## Ba2ZrHfO6 (P4/mmm)
vdW-DF-C09 results
remark: doubtful: it includes the strain energy of another functional's geometry
ΔEf: -3.79 eV atom⁻¹

## CdI2-type HfS2, uniaxial [11-20] strain of -1%
PET-OMat-S+D3(BJ) (machine-learned potential) results
lowest q = 0 optical phonon frequency ν_opt (minus sign if imaginary): 139.7 cm⁻¹

## Mn-Co-Ga-Pb compound Mn3Co3GaPb (P4mm), lattice fixed to that of Mn3Co3GaGe
DFT-LDA results
total magnetic moment per atom: 1.31 μB/atom

## cadmium lead sulfide (CdPb5S6) (Cmm2)
HSE06@PBE results
calculated band gap Eg: 0.62 eV

## B2 CdAu (Pm-3m)
DFT (PBEsol) results
⟨dNN⟩: 2.878 angstrom
cell length a: 3.323 angstrom
avg. NN distance at the Cd site (8 neighbors): 2.878 angstrom
observed: a = 3.323 Å (β1 (B2), stable above 60-80 °C)

## ZrGeO4 (I41/a)
HSE06@PBE results
calculated min. direct gap: 6.099 eV

## MgSc2Se4 (Fd-3m), on the lattice of MgSc2S4
DFT (PBE) results
me*: 0.40 mₑ

## AlGaP2 (P-4m2)
DFT (PBEsol) results
ΔEf: -0.49 eV atom⁻¹

## V6CN2 (P312)
DFT (PBEsol) results
mass density: 6.202 g/cc
⟨dNN⟩: 1.974 angstrom
cell length a: 4.886 angstrom
cell parameter along the c axis: 4.477 angstrom
avg. NN distance at the V site (3 neighbors): 1.980 angstrom

## ordered GeS0.6Se0.4 (Imm2)
MACE-MPA-0 (machine-learned potential) results
lowest q = 0 optical phonon frequency ν_opt (minus sign if imaginary): -43.14 cm⁻¹

## In2Ga2Se3Te (P3m1)
PBE+D3(BJ) results
ΔEf: -0.43 eV atom⁻¹

## PbZnSeTe (R3m)
DFT (PBE) results
lowest q = 0 optical phonon frequency ν_opt (minus sign if imaginary): 19.17 cm⁻¹

## InGaSe2 (R3m), +4.5% uniaxial strain along [1-100]
r2SCAN+D3(BJ) results
E_strain: 11.63 meV atom⁻¹
longitudinal stress in uniaxial tension (+) or compression (−): 3.098 GPa

## cubic BaTiO3, +2.4% (001) biaxial strain, out-of-plane dimension fixed
SCAN results
remark: doubtful
harmonic mean of the directional hole effective masses: 1.245 mₑ

## Ga6P4SbAs (Pm)
HSEsol results
calculated min. direct gap: 1.278 eV

## hafnium zirconium titanium selenide (HfZrTiSe6), isolated sheet, ε_biax = +0.75% in plane
HSE06 hybrid DFT results
E_vac − E_VBM: 5.81 eV

## Ni-Ag-Cu compound NiAgCu2 (P-3m1)
EAM (force field) results
Voigt–Reuss–Hill shear modulus: 29.90 GPa
VRH-averaged elastic modulus E: 82.60 GPa
C11: 147.7 GPa
C12: 101.1 GPa
C13: 83.36 GPa
C33: 220.2 GPa

## ordered In0.25Ga0.75As (Amm2), under biaxial strain of +1.5% in the (001) plane
r2SCAN meta-GGA results
E_strain: 3.488 meV atom⁻¹
⟨σ∥⟩ (tension positive): 1.573 GPa

## HfTiSi4 (F222)
DFT-LDA results
DOS within ~0.2 eV of EF: 0.353 states/eV per atom

## magnesium manganese arsenide (MgMnAs2) (R3m)
DFT (PBE) results
total magnetic moment per atom: 0.75 μB/atom

## titanium carbide (Ti4C3) (R-3m), under biaxial strain of -3% in the (10-10) plane
DFT (PBEsol) results
V/N: 12.1 Å^3/atom

## MoVS2Te2 (P3m1)
PBE+D3(BJ) results
ΔEf: -0.60 eV atom⁻¹

## ordered Ga0.5Al0.5N (P3m1), under biaxial strain of -0.75% in the (11-20) plane
DFT-LDA results
me*: 0.25 mₑ

## tin iodide (SnI2), isolated sheet
PW91 results
calculated band gap Eg: 2.04 eV